Calculated properties

## dissociation of adsorbed HCOOH into adsorbed HCOO and H on O-precovered Mo(110) (6.2 O atoms per nm²), periodic surface cell of 1.12 square nanometres
harmonic transition-state theory on rev-vdW-DF2 results
remark: this method missed its lab check on clean surfaces' barriers; the layer rearranges into a higher form than its reference, and a lower one may exist; the barrier may be too high, as the path starts above the reactants' lowest state
log10 of the forward rate constant in s⁻¹ (200 °C): 10.1
log10 of the forward rate constant in s⁻¹ (300 °C): 10.9
log10 of the forward rate constant in s⁻¹ (400 °C): 11.5

## the reaction Ru(C6H6)(chd)* → Ru(C6H6)* + chd* on Ru(10-15), chd: 1,3-cyclohexadiene
harmonic transition-state theory on r2SCAN+rVV10//rev-vdW-DF2 results
remark: the same calculation in rev-vdW-DF2 missed its lab check on barriers; the barrier may be too low, as DFT didn't follow the whole path; DFT didn't follow the whole path
log10 of the forward rate constant in s⁻¹ (200 °C): 9.0
log10 of the forward rate constant in s⁻¹ (300 °C): 9.7
log10 of the forward rate constant in s⁻¹ (400 °C): 10.2
log10 of the backward rate constant in s⁻¹ (300 °C, per site at unit coverages): -9.3
log10 of the reaction probability per collision from the gas (300 °C): 0.0